When Sb at the (10-11)[1-210] symmetric tilt grain boundary in hcp Ru (most stable site, one solute atom per 0.66 nm²) is calculated with DFT (r2SCAN), the shortest Sb-Ru distance from the solute is 2.61 Å, the Bader charge of the Sb solute is 0.41 e and the Voronoi volume of the Sb solute is 14.0 Å³.